Calculated properties

HSE06+D3(BJ) gives C3H7NO2Se in P212121, No. 19 (in the unit cell of C3H7NO2S) (remark: doubtful) a directionally averaged hole effective mass (harmonic mean) of 6.144 m0.
MACE-MPA-0 (machine-learned potential) gives SrLa2SnO6 (strontium lanthanum tin oxide) in R3, No. 146 a min. optical phonon freq. at Γ (imag. as negative) of 102.4 cm^-1.
SevenNet-0 (machine-learned potential) predicts that ordered Ga0.6Al0.4P0.8Sb0.2 in R3m, No. 160 has a volume per atom of 22.2 A^3/atom.
DFT-r2SCAN predicts that intermetallic Ba4AgAu2Bi in R-3m, No. 166 has a density of states within about 0.4 eV of the Fermi energy of 0.552 states/eV per atom.
TM gives spinel trisilicon tetranitride (biaxially strained by +3% in the (111) plane, cell otherwise fixed) a median photon energy of the optical transitions of 9.592 eV, an elastic strain energy of 36.20 meV/atom and a mean in-plane stress (negative in compression) of 22.28 GPa.
DFT-r2SCAN gives ordered Ga0.2Al0.8P0.2As0.8 in Imm2, No. 44 an a-axis length of 3.983 Å, a cell length b of 19.92 Å, a lattice parameter c of 5.631 Å, a density of 3.778 g/cc and a ⟨d_NN⟩ of 2.421 Å.
TASK gives strontia (SrO) in P63/mmc, No. 194 (biaxially strained by +2% in the (11-20) plane, cell otherwise fixed) a median photon energy of the optical transitions of 10.40 eV.
HSE06+D3(BJ) gives C2H5N3O3 in Cc, No. 9 (at a pressure of 1 GPa) (remark: doubtful) a directionally averaged hole effective mass (harmonic mean) of 3.369 m0.